Computed values

We ran r2SCAN on a neutral Ti vacancy (next to 4 C and 2 N) in Ti3VC2N2 (space group P4/mmm) (32-atom cell, from the pure elements) and found that its energy of formation is 5.91 eV.
When W substituting for Ti in L12 TiPt3 (space group Pm-3m) (1 in 8) is calculated with r2SCAN-L (remark: doubtful: it includes the strain energy of another functional's geometry), the substitutional energy is 3.42 eV.
When a La-on-Ca substitution (LaCa) in AlZn7Ca2 (space group P-4m2, no. 115) (1 of 8 replaced) is calculated with PET-OMat-S (machine-learned potential), the substitutional energy is -0.67 eV.
When In3CuIr2Mg3 (space group P-62m, no. 189) is calculated with PBEsol (remark: doubtful), the density of states within about 0.2 eV of the Fermi energy is 0.433 states/eV per atom.
When a neutral Ti vacancy (VTi) (site 1 of 2) in AlTi4SiC2 (space group P-6m2, no. 187) (supercell size: 32 atoms) is calculated with vdW-DF-cx, the density of states within about 0.4 eV of the Fermi energy is 0.442 states/eV per atom.
When Hg4ZnSe2Te3 (space group Cm, no. 8) is calculated with r2SCAN, the cell volume per atom is 31.5 Å3/atom.
We ran r2SCAN+D3(BJ) on a 2D form of TeSe2 (space group C2/m, no. 12) (layer count 4) and found that its CBM effective mass is 0.23 m_0.
We ran PBEsol on UPS (100) (space group P4/nmm, no. 129) (d_slab = 11.1 Å) and found that its surface energy per unit area is 1.43 J m⁻².
We ran vdW-DF-C09 on a Zn-on-In substitution (ZnIn) (6-fold site) in brownmillerite In2Ba2O5 (1 of 8 replaced) (remark: doubtful: it includes the strain energy of another functional's geometry) and found that its substitutional energy is 1.71 eV.
When a neutral native N interstitial (N_i) in InCa3N3 (space group Cmcm, no. 63) (supercell size: 28 atoms) is calculated with WC (remark: doubtful: the result may have an error that comes from the set-up or the analysis), the maximum atom-resolved spin moment is 0.039 μ_B.
We ran PBEsol on In6Te4Se3S (space group P1, no. 1) and found that its density of states within about 0.4 eV of the Fermi energy is 0.242 states/eV per atom.
We ran PBEsol on a Li-on-Zn substitution (LiZn) in cubic ZnO2 (1 of 16 replaced) and found that its substitutional energy is -0.73 eV.
When AlAg2La8 (space group C2/m, no. 12) is calculated with HSE06, the density of states within about 0.4 eV of the Fermi energy is 0.811 states/eV per atom.
We ran r2SCAN on a Cu-on-Nb substitution (CuNb) in B1 NbC (1 of 16 replaced) and found that its density of states within about 0.4 eV of the Fermi energy is 0.391 states/eV per atom.
We ran HISS on InCaClBr2 (100) (space group Cmcm, no. 63) (d_slab = 8.5 Å) and found that its CBM depth below vacuum is 2.58 eV.
We ran HSE06 on Al2ZnNiIr2Zr3 (space group Amm2, no. 38) (remark: doubtful: it includes the strain energy of another functional's geometry) and found that its ΔH_f is -0.87 eV/atom.